Compound  Space group  Case  Method  Remark  Result
InGa2N2As  Imm2  -  DFT (LDA)  -  mean density of states in a window of roughly ±0.4 eV centred on E$_{F}$ 0.132 states/eV per atom
B2 TiRu  Pm-3m  niobium on the ruthenium site, 1 of 16 replaced  hybrid DFT (HSE06)  -  mean density of states in a window of roughly ±0.4 eV centred on E$_{F}$ 0.314 states/eV per atom
Cu$_{2}$NiAsS$_{4}$  I-42m  magnesium on the nickel site, 1 of 4 replaced  DFT (r2SCAN)  -  mean density of states in a window of roughly ±0.4 eV centred on E$_{F}$ 0.445 states/eV per atom
rock-salt GaTe  Fm-3m  Pt substituting for Ga, 1 in 27  DFT (LDA)  doubtful  mean density of states in a window of roughly ±0.4 eV centred on E$_{F}$ 0.395 states/eV per atom
Ca$_{2}$MgPt$_{7}$P$_{3}$  I-4m2  neutral platinum vacancy (site 2 of 4), supercell of 26 atoms  HISS  -  mean density of states in a window of roughly ±0.4 eV centred on E$_{F}$ 0.240 states/eV per atom
Y4IrSi7  Cmcm  far pair  HSE03  doubtful  mean density of states in a window of roughly ±0.4 eV centred on E$_{F}$ 0.298 states/eV per atom
Ni2InSn  Pmm2  neutral In vacancy (next to 2 In, 6 Ni and 1 Sn), 24-atom cell  DFT (r2SCAN)  -  mean density of states in a window of roughly ±0.4 eV centred on E$_{F}$ 0.525 states/eV per atom
In7N6As  P1  -  r²SCAN-L  -  mean density of states in a window of roughly ±0.4 eV centred on E$_{F}$ 0.057 states/eV per atom
beta-Ti3Au  Pm-3n  -  DFT-PBEsol  -  mean density of states in a window of roughly ±0.4 eV centred on E$_{F}$ 1.068 states/eV per atom
YAuSi  P63/mmc  -  HISS  -  mean density of states in a window of roughly ±0.4 eV centred on E$_{F}$ 0.306 states/eV per atom
In2BiS  Fddd  -  HISS  -  mean density of states in a window of roughly ±0.4 eV centred on E$_{F}$ 0.248 states/eV per atom
Fe$_{3}$CoSi$_{4}$  R3  neutral interstitial carbon, supercell of 32 atoms  HSE12  -  mean density of states in a window of roughly ±0.4 eV centred on E$_{F}$ 0.111 states/eV per atom; spin polarisation in the vicinity of the Fermi level 82.28 %; net μ$_{spin}$ per cell 14 μ_B; maximum atom-resolved spin moment 1.746 μ_B